According to r2SCAN, an In atom (neighbours O at 2.06, 2.07, 2.14, 2.14 and 2.20 Å; nearest metal Zn at 2.94 Å; 4.93 Å from the defect) at an O vacancy (charge +1; the missing O was bonded to 1 In and 3 Zn; nearest metals In at 1.8 Å, Zn at 2.2 Å, Zn at 2.4 Å, Zn at 2.5 Å and Ga at 3.5 Å) in melt-quenched amorphous InGaZnO₄ (quench rate 270 K/ps) (remark: not checked against measurements; a learned potential made the glass; it may ionize in a larger cell; this method's Ga and In couplings were 30 to 70% too small in two measured radicals; the isotropic part lacks core polarization; this form is never the stable one in HSE06) has an isotropic ¹¹⁵In HFCC of 105 MHz, a ¹¹⁵In A-tensor principal value (smallest by absolute value) of 103 MHz, a principal hyperfine parameter A_ii of ¹¹⁵In (second largest in magnitude) of 103 MHz and a principal value of A(¹¹⁵In) with the largest magnitude of 108 MHz.

According to r2SCAN with semicore states, a Ga atom (bonded to 5 O at 1.88 to 2.10 Å) in amorphous multicomponent oxide with In, Ga and Zn cations in a mole ratio of 2:2:1 (defect-free, melt-quenched sample 2) (remark: such values missed their lab check; a learned potential made the glass) has a ⁷¹Ga quadrupole coupling constant (C_Q) of 14.3 MHz.

At the r2SCAN + defect scattering theory level, the Al-Ta compound Al₃Ta [I4/mmm] (tetragonal D0_22-ordered, space group I4/mmm (No. 139)) (remark: not checked against measurements; only the initial slope, as a whole at.% may add far less; may not be converged with the cell's size; spin-orbit coupling would change it) shows a residual resistivity rise per at.% of Ta above stoichiometry, dilute limit, excess Ta replacing Al on the 2b Wyckoff site of 80.4 μΩ-cm.

At the transition-state theory on optB88-vdW//r2SCAN+rVV10 level, the reaction O-H* + ZnEt2 → O-ZnEt* + C2H6 (ZnEt2 = diethylzinc) at a full inhibitor layer of (dimethylamino)trimethylsilane (bound by SiMe3(NMe2) + H* → SiC3H9* + C2H7N; 2.8 per nm²) on amorphous SiO₂ with 4.1×10¹⁴ OH/cm² (A = 1.45 nm², P = 10 Pa) (remark: not checked against measurements; one patch of a glass that a learned potential made; the slab has a lower form; with estimated vibrations) shows a log10 of the net turnover frequency in s⁻¹ at 150 °C, neglecting competing reactions of -7.1, a log10 of the net turnover frequency in s⁻¹ at 250 °C, neglecting competing reactions of -6.0 and a log10 of the net turnover frequency in s⁻¹ at 350 °C, neglecting competing reactions of -5.3.

At the HSE06 (partly with r2SCAN force constants) + T-matrix and Boltzmann transport level, V_O in monoclinic Ga₂O₃ (3-fold O site (2 Ga_oct neighbors), q = +2, no phonon-carrier scattering, n_def = 1e20 cm⁻³, isotropic average) (remark: the same calculation in r2SCAN missed its lab check on dopants that give free carriers; the defect's scattering is probably a little low; a lower structure may have been missed; this charge state may not be the stable one) shows a 300 K lattice thermal conductivity with phonon MFPs boundary-limited to 20 nm of 4.52 W m-1 K-1, a 300 K lattice thermal conductivity with phonon MFPs boundary-limited to 100 nm of 6.56 W m-1 K-1 and a 300 K lattice thermal conductivity with phonon MFPs boundary-limited to 1000 nm of 9.40 W m-1 K-1.

According to HSE06 on r2SCAN geometries, an H atom (of a hydroxyl; nearest O at 0.967 and 2.25 Å; its O has In at 2.24 Å (which has 6 O), In at 2.40 Å (6 O), In at 2.44 Å (6 O)) at an O vacancy holding two H (charge +2; as one H on metal and a hydroxyl; the missing O was bonded to 4 In; nearest metals In at 2.1 Å, In at 2.2 Å, In at 2.3 Å, In at 2.3 Å and In at 3.4 Å) in amorphous multicomponent oxide with In, Ga and Zn cations in a mole ratio of 10:1:1 (remark: such values missed their lab check, which had only other elements; a learned potential made the glass) has a ²H QCC (C_Q) of 0.303 MHz and a quadrupole asymmetry parameter η of 0.05.

At the ωB97X-D3(BJ) level, gaseous ZrCl3(OSiMe3)⁻ (doublet, anion of: trichloro(trimethylsiloxo)zirconium) shows a Hirshfeld charge on Zr of 0.43 e, an algebraically smallest Hirshfeld charge of an individual chlorine atom of -0.36 e, a most positive Hirshfeld charge on a single Cl atom of -0.33 e, a Hirshfeld charge on the trimethylsiloxo ligand of -0.39 e, a Hirshfeld atomic spin population of zirconium of 0.84 and a spin population (Hirshfeld) of each chlorine atom of 0.04.

According to r2SCAN, interstitial O in CoSi [P213] (most stable site, O next to 2 Si and 2 Co) has a nearest O–Si separation of 1.70 angstrom, a nearest O–Co separation of 1.83 angstrom and a separation of the oxygen atom from the closest ideal O-neighboring silicon lattice site of 1.38 angstrom.

At the r2SCAN-D4/SMD//B3LYP-D4 with 12 explicit outer waters level, the formation of [Co(C₂H₂N₃)(H₂O)₅]⁺ from [Co(H₂O)₆]²⁺ and C₂H₂N₃⁻ with release of H₂O in aqueous solution (ligand, in any protonation state: 1,2,3-triazole) (remark: the same calculation in ωB97M-V/SMD missed its lab check; the method's mean absolute error on like measurements is 1.9 log units) shows a log10 of the stability constant at 25 °C of 6.6.

At the B2GP-PLYP-D3(BJ)//ωB97X-D3(BJ) level, the gas-phase dissociation NiH(dmap) → NiH + dmap (dmap: 1-dimethylamino-2-propoxo) (remark: not checked against measurements; spin-contaminated) shows a bond dissociation energy at 0 K of 4.23 eV.

At the r2SCAN+rVV10 level, NH₂ on hydroxylated rutile SnO₂(110) (4.7 terminal OH, 4.7 bridging OH per nm²) (associative (non-dissociative) adsorption at 0.78 nm⁻²) (remark: at best metastable, as a reacted form is lower in r2SCAN+rVV10) shows a highest harmonic wavenumber of the adsorbate of 3499 cm^-1.

At the PBEsol with spin–orbit coupling + Landauer transport level, the (22-43) twin boundary in WC-type WC (remark: the same calculation in r2SCAN missed its lab check on pure metals' clean boundaries) shows a specific resistance (resistance × area) of 7.82 fΩ m², an average electron reflection coefficient of 68.5 % and an area-normalised Landauer conductance, G/A of 0.08752 ×10¹⁵ S/m².

According to ωB97M-V//ωB97X-D3(BJ), the gas-phase dissociation HfF(NH2) → HfF + NH2 (remark: not checked against measurements; the spin-orbit correction may lower a closed shell slightly too much) has a bond dissociation energy at 0 K of 4.38 eV.

According to PBEsol ΔSCF on r2SCAN+rVV10 geometries, an Al atom (in C2H6Al; bonded to 2 C, and to 3 Mo of the surface) of the adsorbed product of the step AlMe3 → AlMe2* + Me* on pristine Mo(110) (surface coverage 0.89 nm⁻²) (remark: its lab check passed, but had no case like this; its calibration, in a metal, may not carry over; the product may have lower forms) has an Al 2p3/2 core-level binding energy relative to E_F (calibrated against one experimental peak) of 72.27 eV.

At the rev-vdW-DF2 level, SiHCl₃ adsorbed on the (101̄2) facet of NbSi₂ with Si as the terminating layer (remark: this method missed its lab check on binding energies; some starts fell apart, so it may be short-lived) shows a harmonic-oscillator adsorption free energy at 10 Pa, 200 °C of 0.79 eV, a harmonic-oscillator adsorption free energy at 10 Pa, 300 °C of 1.03 eV and a harmonic-oscillator adsorption free energy at 10 Pa, 400 °C of 1.26 eV.

At the HSE06//r2SCAN+rVV10 level, initially bare α-MoO3(010), after replacing 0.8 O per nm² by 2 F each (1.29 nm² cell) (remark: the slab may be too thin) shows a ΔE_vac vs. the unmodified surface (referenced to the potential deep in the slab) of -0.05 eV.